With PBEsol on r2SCAN geometries, we obtain for Ca migration by the vacancy mechanism in Au (Fm-3m) (on Au's site, paired with a vacancy of Au) (remark: not checked against measurements) a 3D migration barrier of 0.58 eV, a peak energy of the highest impurity–vacancy exchange step, measured from the most strongly bound impurity–vacancy pair of 0.35 eV and an E_b(solute–vacancy), with E_b > 0 for attraction of 0.09 eV.